Simulation summary

When monoclinic PbCs2Br4 in #12 is calculated with PBE0, the calculated bandgap energy is 4.40 eV.

We ran DFT-r2SCAN on tetragonal Sb2Te3 in #109 (remark: doubtful: it relaxed to a cell whose proportions differ from the given one's by over 8%) and found that its calculated bandgap energy is 0.78 eV. As measured, Sb2Te3 (phase not stated) has a band gap of 0.3 eV (thermal gap, slowly crystallized samples; zero gap also reported).

When triclinic C10H6N2O4 in #2 (at p = 1.5 GPa) is calculated with HSE06+D3(BJ), the calculated bandgap energy is 2.87 eV.

We ran WC on tetragonal AgCs2Br7 in #139 and found that its calculated bandgap energy is 0.69 eV.

We ran PBEsol+DMFT on monoclinic Sn3Co2Y3 in #12 and found that its calculated bandgap energy is 0.00 eV.

When orthorhombic In3BP4 in #44 ((001) biaxial strain, ε = +2.4%) is calculated with DFT-HSE06 (remark: doubtful), the calculated bandgap energy is 0.40 eV.

When triclinic C12H10Cl2HgN2O4 in #2 is calculated with HSE06+D3(BJ), the calculated bandgap energy is 3.53 eV.

When In2Cu2Hf2Se5S in Pm (-1.5% uniaxial strain along [100]) is calculated with DFT-HSE06, the calculated bandgap energy is 0.92 eV.

We ran TPSSh on Sn2TiGe3Se12 in P1 (on the lattice of Sn2SiGe3Se12) and found that its calculated bandgap energy is 1.61 eV.

We ran DFT-HSE06 on monoclinic AuAg7Ca2P4 in #6 ((001) in-plane biaxial strain of +2.4%, no out-of-plane cell relaxation) and found that its calculated bandgap energy is 0.00 eV.

When cubic VNaN2 in #227 is calculated with SG4, the calculated bandgap energy is 0.59 eV.

We ran DFT-PBEsol on orthorhombic NbW5Ta6 in #71 ((001) biaxial strain, ε = -1.5%) and found that its calculated bandgap energy is 0.00 eV.